First-principles data

amorphous multicomponent oxide with In, Ga and Zn cations in a mole ratio of 1:4:1, Ga atom (bonded to 4 O; 3.28 Å from the defect) at interstitial H (charge -1; as H on metal; nearest metals Ga at 1.6 Å, Zn at 1.8 Å, Ga at 2.8 Å, Ga at 2.9 Å and Ga at 3.0 Å); r2SCAN meta-GGA (remark: such values missed their lab check; a learned potential made the glass; usually not the lowest form at this charge); ⁷¹Ga quadrupole coupling C_Q (eQV_zz/h) 18.6 MHz; asymmetry parameter of the nuclear quadrupole interaction 0.43
amorphous Ga-Zn oxide (Ga:Zn = 1:1), Ga atom (bonded to 4 O; 3.55 Å from the defect) at an O vacancy (charge +2; the missing O was bonded to 2 Ga and 1 Zn; nearest metals Zn at 2.0 Å, Ga at 2.2 Å, Ga at 2.9 Å, Zn at 3.3 Å and Ga at 3.5 Å); HSE06 on r2SCAN geometries (remark: such values missed their lab check; a learned potential made the glass); ⁷¹Ga quadrupole coupling C_Q (eQV_zz/h) -18.4 MHz
amorphous-phase Ga2O3, Ga atom (bonded to 4 O; 3.80 Å from the defect) (the higher in coupling of 2 such) at interstitial H (charge +1; as a hydroxyl; nearest metals Ga at 2.4 Å, Ga at 2.4 Å, Ga at 2.5 Å, Ga at 2.5 Å and Ga at 2.6 Å); LAK on r2SCAN geometries (remark: such values missed their lab check; a learned potential made the glass); ⁷¹Ga quadrupole coupling C_Q (eQV_zz/h) 17.0 MHz
amorphous indium gallium oxide with an atomic In:Ga ratio of 1:1, Ga atom (bonded to 5 O at 1.90 to 2.04 Å), sample 5, generated by quenching, no defect introduced; r2SCAN with semicore states (remark: such values missed their lab check; a learned potential made the glass); ⁷¹Ga quadrupole coupling C_Q (eQV_zz/h) 16.0 MHz
amorphous gallium zinc oxide with an atomic Ga:Zn ratio of 2:1, Ga atom (bonded to 4 O at 1.81 to 1.92 Å), sample 8, generated by quenching, no defect introduced; LAK on r2SCAN geometries (remark: such values missed their lab check; a learned potential made the glass); ⁷¹Ga quadrupole coupling C_Q (eQV_zz/h) -23.4 MHz
amorphous Ga-Zn oxide (Ga:Zn = 5:1), Ga atom (bonded to 5 O; 3.87 Å from the defect) at an O vacancy holding two H (charge +2; as one H on metal and a hydroxyl; the missing O was bonded to 3 Ga; nearest metals Ga at 1.6 Å, Ga at 2.6 Å, Ga at 3.0 Å, Ga at 3.3 Å and Ga at 3.3 Å); LAK on r2SCAN geometries (remark: such values missed their lab check; a learned potential made the glass); ⁷¹Ga quadrupole coupling C_Q (eQV_zz/h) -28.5 MHz
amorphous In-Ga oxide (In:Ga = 1:5), Ga atom (bonded to 4 O; 2.39 Å from the defect) at interstitial H (charge +1; as a hydroxyl; nearest metals Ga at 2.4 Å, Ga at 2.5 Å, Ga at 2.6 Å, Ga at 2.8 Å and Ga at 3.1 Å); HSE06 on r2SCAN geometries (remark: such values missed their lab check; a learned potential made the glass; includes a lasting rearrangement of the glass); ⁷¹Ga quadrupole coupling C_Q (eQV_zz/h) -18.2 MHz
amorphous multicomponent oxide with In, Ga and Zn cations in a mole ratio of 1:3:6, Ga atom (bonded to 4 O at 1.82 to 1.89 Å) (the lower in coupling of 2 such), sample 7, generated by quenching, no defect introduced; r2SCAN with semicore states (remark: such values missed their lab check; a learned potential made the glass); ⁷¹Ga quadrupole coupling C_Q (eQV_zz/h) 13.7 MHz